## Ti3VC3N (Amm2)
SevenNet-l3i5 (machine-learned potential) results
formation energy: -1.02 eV/atom

## In2CN2O2 (P63/mmc)
DFT (r2SCAN) results
static dielectric constant: 18.6

## ZrAuAl (P63/mmc), ε_[11-20] = -1.5%, uniaxial
DFT (r2SCAN) results
mean transverse strain: 0.568 %

## PtNiCuAl3 (P3m1), ε_[1-100] = +1.2%, uniaxial
EAM (force field) results
volume: 13.6 Å³/atom

## RuGa2 (Fddd)
CAM-B3LYP results
calculated smallest direct gap: 3.612 eV

## K3OCl (P4/mbm)
hybrid DFT (HSE06) results
calculated band gap: 2.35 eV

## K3BiTe4 (I-43m)
vdW-DF-C09 results
formation energy: -0.69 eV/atom

## Mg2GeO4 (Imma), +2% uniaxial strain along [001], other dimensions held
DFT (PBEsol) results
calculated band gap: 2.91 eV
experiment: Mg2GeO4 (spinel, Fd-3m): optical gap 5.1 eV (film, spectroscopic ellipsometry)